Calculated properties

crystal, system, method, remark, quadrupole coupling C_Q of ¹⁷O [MHz], field-gradient asymmetry η
amorphous indium-zinc oxide (1:3 In:Zn), "O atom (bonded to 2 In and 2 Zn; to 1 In and 2 Zn without the defect; 3.68 Å from the defect) at an O vacancy (charge +2; the missing O was bonded to 4 Zn; nearest metals Zn at 1.5 Å, Zn at 1.9 Å, Zn at 2.8 Å, Zn at 2.9 Å and Zn at 3.0 Å)", r2SCAN meta-GGA, such values missed their lab check; a learned potential made the glass; includes a lasting rearrangement of the glass, -1.34, 0.89